Calculated properties

aqueous [CrOF4(H2O)], octahedral, singlet by B3LYP-D4/C-PCM with 12 explicit outer waters → mean distance from chromium to the coordinated fluorine atoms 1.763 Å, average chromium–oxo bond length 1.533 Å, mean Cr–O(water) bond distance 2.190 Å, hydrogen-bond number N$_{HB}$ (donor: solute, acceptor: outer waters) 2, number of H-bonds accepted from outer-shell waters 2
[CrF$_5$(H$_2$O)]²⁻ dissolved in water, spin-3/2 octahedral complex by B3LYP-D4/C-PCM with 12 explicit outer waters → mean distance from chromium to the coordinated fluorine atoms 1.923 Å, mean Cr–O(water) bond distance 2.079 Å, hydrogen-bond number N$_{HB}$ (donor: solute, acceptor: outer waters) 2, number of H-bonds accepted from outer-shell waters 9